Simulation summary

CoPd3Zn4 in I4/mmm by r2SCAN -> volume 13.6 Å^3/atom